{"compound": "rhombohedral In₂SeS", "space_group": "R3m", "method": "rev-vdW-DF2", "electron band mass [mₑ]": 0.10}
{"compound": "tetragonal Ca₃PIBr₂", "space_group": "P4/mmm", "method": "LDA", "electron band mass [mₑ]": 0.35}
{"compound": "CsAgO2", "space_group": "C2/c", "method": "PBEsol", "remark": "doubtful", "electron band mass [mₑ]": 2.18}
{"compound": "tetragonal Na₂AgPO₄", "space_group": "I4̄2m", "method": "AM05", "electron band mass [mₑ]": 0.47}
{"compound": "tetragonal Rb₂ZnSnTe₄", "space_group": "I4̄2m", "method": "LDA", "electron band mass [mₑ]": 0.27}
{"compound": "triclinic Li₂CaMgBr₅Cl", "space_group": "P1", "method": "PBEsol", "electron band mass [mₑ]": 0.34}
{"compound": "Sr4SbPBr2", "space_group": "I-4m2", "method": "optB88-vdW", "electron band mass [mₑ]": 0.19}
{"compound": "rhombohedral RbInS₂", "space_group": "R3̄m", "method": "r2SCAN", "electron band mass [mₑ]": 0.23}
{"compound": "trigonal BaCa₂Mg₆Sb₆", "space_group": "P3̄1m", "method": "r2SCAN", "electron band mass [mₑ]": 0.32}
{"compound": "chalcopyrite ZnSiN₂", "method": "LDA", "electron band mass [mₑ]": 0.37}
{"compound": "trigonal ZnCd₃STe₃", "space_group": "P3m1", "method": "TASK", "electron band mass [mₑ]": 0.19}
{"compound": "monoclinic ZnSiO₃", "space_group": "C2/m", "method": "mBEEF", "electron band mass [mₑ]": 0.35}
{"compound": "K2TlAsBr6", "space_group": "R3", "method": "MS-PBEl", "electron band mass [mₑ]": 0.49}
{"compound": "orthorhombic FrNa₄Br₅", "space_group": "Immm", "method": "r2SCAN", "electron band mass [mₑ]": 0.35}
{"compound": "CuCd2GaS4", "space_group": "I-4", "method": "HISS", "electron band mass [mₑ]": 0.19}
{"compound": "trigonal KIrTe₂", "space_group": "P3̄m1", "method": "PBEsol", "electron band mass [mₑ]": 0.27}
{"compound": "monoclinic InB₃As₂Sb₂", "space_group": "C2", "method": "r2SCAN", "remark": "doubtful: the gap is so narrow that the bands may be inverted", "electron band mass [mₑ]": 0.16}
{"compound": "rhombohedral BaSr₃O₃", "space_group": "R3m", "method": "TM", "electron band mass [mₑ]": 0.33}
{"compound": "orthorhombic Cd₃ZnTeS₃", "space_group": "Pmm2", "method": "r2SCAN", "electron band mass [mₑ]": 0.14}
{"compound": "monoclinic LaNbS₄", "space_group": "P2/c", "method": "PBEsol", "electron band mass [mₑ]": 1.09}
{"compound": "tetragonal YGaO₂Se", "space_group": "P4mm", "method": "HSE06", "electron band mass [mₑ]": 0.24}
{"compound": "trigonal Pb₂MnI₆", "space_group": "P3̄1m", "method": "r2SCAN+rVV10", "remark": "doubtful", "electron band mass [mₑ]": 0.47}
{"compound": "rhombohedral YAuSTe", "space_group": "R3̄m", "method": "r2SCAN", "electron band mass [mₑ]": 0.52}
{"compound": "rhombohedral Ra₄SbP₃H₄", "space_group": "R3m", "method": "rMS-RPBEl", "electron band mass [mₑ]": 0.55}
{"compound": "monoclinic PdTeO₄", "space_group": "C2/c", "method": "PBEsol", "remark": "doubtful", "electron band mass [mₑ]": 2.62}
{"compound": "rhombohedral SrMgSe₂", "space_group": "R3̄m", "method": "LDA", "electron band mass [mₑ]": 0.16}
{"compound": "monoclinic Sr₂LaYAg₂Se₆", "space_group": "Cm", "method": "PBEsol", "electron band mass [mₑ]": 0.40}
{"compound": "POCl", "space_group": "P4/nmm", "method": "BLYP+D3", "electron band mass [mₑ]": 0.30}
{"compound": "monoclinic Hg₃NCl₃", "space_group": "Pm", "method": "r2SCAN", "electron band mass [mₑ]": 0.21}
{"compound": "trigonal Ge₂SnS₂Se₄", "space_group": "P3m1", "method": "HSE06+D3(BJ)", "electron band mass [mₑ]": 0.34}
{"compound": "K2HSeI", "space_group": "P21/m", "method": "PBEsol", "electron band mass [mₑ]": 0.33}
{"compound": "K2CaTiS4", "space_group": "P2/m", "method": "BEEF-vdW", "electron band mass [mₑ]": 0.87}